First-principles data

According to RPBE, the (211) facet of gadolinium iron boride (GdFeB4) [Pbam] has an adsorption energy of atomic nitrogen at the GGA-RPBE level of -1.54 eV. According to r2SCAN meta-GGA, silver aluminum niobium oxide (Ag8Al7NbO16) [P-3m1] (remark: the magnetic order is undecided) has a net magnetic moment μ of 0.04 μ_B/atom. According to G0W0@r2SCAN, potassium thorium oxide (K4ThO4) [C2/m] has a calculated E_g^QP (G₀W₀) of 3.31 eV. At the r2SCAN meta-GGA level, the Heusler Ru2CrGe(110) surface shows a surface formation energy of 2.41 J/m². At the r2SCAN+rVV10 level, potassium iron phosphide (KFeP) [P4/nmm] shows a ρ of 2.66 g/cc, a formation energy ΔE_cp relative to the most competing phases of -25 meV per atom, a crystal binding energy relative to isolated atoms of 3.57 eV per atom and a density of states at the Fermi level of 0.56 per eV per atom. At the r2SCAN+rVV10 level, the (101) facet of sulfur trioxide (SO3) [P21/c] shows a surface formation energy of 0.13 J/m². At the r2SCAN meta-GGA level, the (121) facet of ZrMoMn intermetallic [Imma] shows a work function Φ of 3.79 eV. At the HSE06+D3 level, ordered CuInSe1.5S0.5 [C2] shows a cell volume per atom of 22.9 Å3/atom.